{"formula": "Sr4TaNb3O14", "sg": "Amm2", "xc": "r²SCAN", "mean distance from Nb to its 6 nearest neighbours [Å]": 2.003}
{"formula": "RhPd14Ag", "sg": "Amm2", "case": "neutral Ag-on-Pd antisite (site 3 of 7), supercell of 48 atoms", "xc": "r²SCAN+D3(BJ)", "density of states within about 0.4 eV of the Fermi level [states/eV per atom]": 1.243, "spin polarisation near the Fermi level [%]": -34.34, "net spin moment of the cell [μB]": 19.39, "largest spin moment on one atom [μB]": 1.360}